Computed values

A C atom (in C6H15O3Si; bonded to 3 H and C; one of 3 alike) of reacted Si(OEt)4 (split into C6H15O3Si (on O) and C2H5O (on Si)) on amorphous SiO2 after drying, with 1.4 free OH/nm² and exposed, strained Si centers (0.69 nm⁻² coverage) was studied in HSE06 ΔSCF on r²SCAN+rVV10 geometries (remark: its lab check passed, but had no case like this; one small patch, and a learned potential made the glass; the surface is metastable, as it has a lower form; other products may be lower), where its binding energy Eb of the carbon 1s level with respect to the vacuum level of the surface without adsorbates (calibrated to one measured line) equals 290.68 eV.